Formula  Space group  Case  Theory  Remark  Result
ZnGaInO₄  P2/m, no. 10  complex formed by an Al dopant on a Ga site and a Li dopant on a Zn site (Al_Ga–Li_Zn), Ga and Zn ordered in rows, charge -1  r²SCAN  -  Bader charge on a single O atom at 1.2 Å from the defect centre -1.41 e; Bader charge on a single O atom at 1.5 Å from the defect centre -1.44 e; Bader charge on a single O atom at 2.6 Å from the defect centre -1.32 e; average Bader charge of 2 O atoms 2.7 Å from the defect center -1.44 e; Bader charge on a single Ga atom at 2.7 Å from the defect centre 1.92 e; average Bader charge of 2 Zn atoms 2.8 Å from the defect center 1.33 e
alpha-quartz SiO₂  -  diffusion of interstitial vanadium, path: the lowest for long-range travel along one line, charge +2  HSE  the supercell may bias an open shell's anisotropy; not checked against measurements  dE_m/dε for in-plane biaxial strain, (001) plane (ε > 0 in tension) -2 meV/%; min. dE_m/dε over orientations (uniaxial stress ∥ [100], tensile ε > 0) -32 meV/%; largest (most positive) strain coefficient of the migration energy among orientations, under uniaxial tension along [100] 15 meV/%